Simulation summary

When trigonal hafnium zirconium thallium carbide (Hf2Zr2Tl2C3) (P-3m1) (ISPIN = 1) is calculated with r²SCAN, the density ρ is 10.84 g/cm3, the atomisation energy per atom is 6.43 eV atom⁻¹ and the electronic DOS g(EF) is 0.416 per eV per atom.
When triclinic AuSi7(P2O7)8 (P-1) is calculated with HSE06, the density ρ is 3.13 g/cm3 and the decomposition energy (negative if stable) is 28 meV/atom.